Q: What does RPBE on rescaled rev-vdW-DF2 geometries give for one H-for-Si substitution 0.5 Å deep in tetragonal MoSi2(112) with Si termination (H at the vacancy edge, cost of creating the vacancy included) (remark: the same calculation in rev-vdW-DF2 missed its lab check on pure metals)?
A: The ΔE_sub for H replacing Si, gas-phase ½ H2 and solid Si references is 0.88 eV and the segregation energy relative to the equivalent site 4.4 Å below the surface (negative if this site is favored) is -1.56 eV.